Compound  Symmetry  Theory  Result
Sc2TeSe2  Immm  r²SCAN+rVV10  density 4.68 g/cm³; energy above competing phases 33 meV/atom; cohesive energy 5.02 eV/atom
Rb3GeS3  C2/m  DFT (r2SCAN)  density 3.20 g/cm³; energy above competing phases -16 meV/atom; cohesive energy 3.35 eV/atom
BaMn2Ge2  I4/mmm  DFT (r2SCAN)  density 5.94 g/cm³; energy above competing phases -60 meV/atom; cohesive energy 3.74 eV/atom; states at Fermi level 0.18 per eV per atom
SrPd3O4  Pm-3n  DFT (r2SCAN)  density 7.83 g/cm³; energy above competing phases -87 meV/atom; cohesive energy 4.49 eV/atom; states at Fermi level 0.14 per eV per atom
Zr2WO6  C2/m  r²SCAN+U+rVV10  density 7.07 g/cm³; energy above competing phases 211 meV/atom
Fe13Pt3  Pm-3m  DFT (r2SCAN)  density 10.74 g/cm³; energy above competing phases 9 meV/atom; cohesive energy 5.02 eV/atom; states at Fermi level 0.46 per eV per atom
Cu2HgSnSe3S  Cm  DFT (r2SCAN)  density 6.24 g/cm³; energy above competing phases 12 meV/atom; cohesive energy 3.09 eV/atom
NiBe7Sn8As16  I-4  DFT (r2SCAN)  density 5.27 g/cm³; energy above competing phases 28 meV/atom; cohesive energy 3.44 eV/atom
Sc5As4Se  Immm  r²SCAN+rVV10  density 4.94 g/cm³; energy above competing phases 2 meV/atom; cohesive energy 5.30 eV/atom; states at Fermi level 0.20 per eV per atom
IrTe7Se32  P1  r²SCAN+rVV10  density 4.98 g/cm³; energy above competing phases 129 meV/atom; cohesive energy 2.69 eV/atom
YCI  C2/m  r²SCAN+rVV10  density 5.12 g/cm³; energy above competing phases -17 meV/atom; cohesive energy 5.55 eV/atom; states at Fermi level 0.33 per eV per atom
Sc5As2S  Pnma  r²SCAN+rVV10  density 4.50 g/cm³; energy above competing phases 3 meV/atom; cohesive energy 5.17 eV/atom; states at Fermi level 0.63 per eV per atom